Calculated properties

Compound & Symmetry & System & Theory & Remark & Result \\
\hline
HgGa4Sb4Te & R3m & Si on Ga's site, site 3a at 0 0 0.4 & DD-RSH-CAM & - & trap level Et − Ev (+/0) 0.69 eV; trap depth Ec − Et (+/0) 0.00 eV \\
ordered Ga1.5Al0.5O3 & R-3, No. 148 & electron self-trapping & r²SCAN & no self-trapped carrier was found & EST 0.00 eV \\
wurtzite HgSe & P63mc & (11-20) surface, ending in HgSe over HgSe & r²SCAN+rVV10 & - & scalar surface stress ½ Tr f (positive if tensile) 0.3 N/m \\
LaY2Ni4Zn2 & C2/m & (20-1) surface, ending in La over Y & r²SCAN & - & work function Φ 2.42 eV \\